Crystal; Method; Remark; Result
BaZrxSn1−xO3 (x = 0.5)/BaSnO3, (001) orientation, at the in-plane lattice constant of LaInO3; a dielectric-dependent hybrid + spin-orbit coupling; this method failed a lab check: barrier for electrons; conduction band discontinuity ΔEc (positive if higher in BaSnO3) -3.531 eV
InxAl1−xP (x = 0.3125)/Si1−xGex (x = 0.875), (110) orientation, at the in-plane lattice constant of Ge; HSE06 + spin-orbit coupling; this method failed a lab check: barrier for electrons; conduction band discontinuity ΔEc (positive if higher in Si0.125Ge0.875) -0.055 eV
Al0.8125Ga0.1875As/Ge on GaAs(110); HSE06 + spin-orbit coupling; this method failed a lab check: barrier for electrons; conduction band discontinuity ΔEc (positive if higher in Ge) -0.118 eV
In0.875Al0.125As0.5P0.5/InxGa1−xAs (x = 0.75), (001) orientation, at the in-plane lattice constant of In0.75Ga0.25As; HSE06 + spin-orbit coupling; -; "conduction band discontinuity ΔEc (positive if higher in In0.75Ga0.25As) -0.370 eV; valence band discontinuity ΔEv (positive if higher in In0.875Al0.125As0.5P0.5) -0.228 eV; theoretical Eg(In0.875Al0.125As0.5P0.5) 1.022 eV; theoretical Eg(In0.75Ga0.25As) 0.423 eV"
Cd0.4375Mg0.5625Se0.25Te0.75/Hg0.25Cd0.75Se0.25Te0.75 on MgTe(001); HSE06 + spin-orbit coupling; -; "conduction band discontinuity ΔEc (positive if higher in Hg0.25Cd0.75Se0.25Te0.75) -0.807 eV; valence band discontinuity ΔEv (positive if higher in Cd0.4375Mg0.5625Se0.25Te0.75) -0.435 eV; theoretical Eg(Cd0.4375Mg0.5625Se0.25Te0.75) 1.949 eV; theoretical Eg(Hg0.25Cd0.75Se0.25Te0.75) 0.706 eV"
GaAs1−xSbx (x = 0.75)/In0.5625Ga0.4375As0.8125Sb0.1875, (001) orientation, at the in-plane lattice constant of InP; HSE06 + spin-orbit coupling; -; "conduction band discontinuity ΔEc (positive if higher in In0.5625Ga0.4375As0.8125Sb0.1875) -0.596 eV; valence band discontinuity ΔEv (positive if higher in GaAs0.25Sb0.75) 0.370 eV; theoretical Eg(GaAs0.25Sb0.75) 0.634 eV; theoretical Eg(In0.5625Ga0.4375As0.8125Sb0.1875) 0.407 eV"
In0.125Al0.875As0.0625P0.9375/Al0.375Ga0.625As0.9375Sb0.0625 on GaAs(001); HSE06 + spin-orbit coupling; -; "conduction band discontinuity ΔEc (positive if higher in Al0.375Ga0.625As0.9375Sb0.0625) 0.481 eV; valence band discontinuity ΔEv (positive if higher in In0.125Al0.875As0.0625P0.9375) -0.776 eV; theoretical Eg(In0.125Al0.875As0.0625P0.9375) 1.947 eV; theoretical Eg(Al0.375Ga0.625As0.9375Sb0.0625) 1.652 eV"
In0.625Al0.375As0.875P0.125/In0.875Al0.125As0.0625P0.9375, (001) orientation, at the in-plane lattice constant of InP; HSE06 + spin-orbit coupling; -; "conduction band discontinuity ΔEc (positive if higher in In0.875Al0.125As0.0625P0.9375) 0.044 eV; valence band discontinuity ΔEv (positive if higher in In0.625Al0.375As0.875P0.125) 0.211 eV; theoretical Eg(In0.625Al0.375As0.875P0.125) 1.259 eV; theoretical Eg(In0.875Al0.125As0.0625P0.9375) 1.514 eV"